Calculated properties

With HSE06 on r2SCAN geometries, we obtain for an O atom (neighbours Ga at 1.82 Å (which has 4 O), Zn at 1.90 Å (4 O), Zn at 1.92 Å (3 O); 2.51 Å from the defect) at an O vacancy holding two H (charge +1; as two H on metals; the missing O was bonded to 3 In and 1 Zn; nearest metals Zn at 1.7 Å, In at 2.3 Å, In at 2.3 Å, In at 2.5 Å and Zn at 3.0 Å) in amorphous InGaZnO$_4$ (remark: a learned potential made the glass; the structure isn't a minimum in HSE06; this form is never the stable one in HSE06) a s-projected atomic spin population (PAW sphere) of 0.004 electrons and a spin-up minus spin-down p occupancy of the atom's PAW sphere of 0.047 electrons.